First-principles data

Crystal & System & Method & Remark & net areal density of Rh atoms added per cycle at 200 °C [atoms/nm²] \\
\hline
CpRh(η4-C4H6)/N$_{2}$O thermal ALD process for Rh on Rh(111) & doses: 10 Pa for 2 s then 100 Pa for 10 s, with 5 s purges & a mean-field microkinetic model on rev-vdW-DF2 (worse than guessing on published processes) & this model missed its lab check; the precursor already loosens a ligand as it lands; the model has no sink for the precursor's carbon, so any that stays limits growth; self-limited growth, with solid C favoured; not yet steady & 0.56 \\